Simulation summary

formula; symmetry; theory; result
Ca4PtGe3; Pmm2; DFT (r2SCAN); "bare plasma frequency ωpl 3.00 eV; square root of the mean-square Fermi velocity 3.89 ×10⁵ m/s; figure of merit ρ0λ 24.5 ×10⁻¹⁶ Ω m²; minimum plasma frequency 1.50 eV; maximum plasma frequency 4.36 eV; resistivity × MFP along the best axis 12.7 ×10⁻¹⁶ Ω m²"
C16H15NOS; Cc, monoclinic; r2SCAN+rVV10; "mean Bader atomic volume of carbon 9.9 Å^3; mean Bader atomic volume of hydrogen 6.7 Å^3; mean Bader atomic volume of oxygen 18.7 Å^3; mean Bader atomic volume of nitrogen 10.3 Å^3; mean Bader atomic volume of sulfur 24.2 Å^3"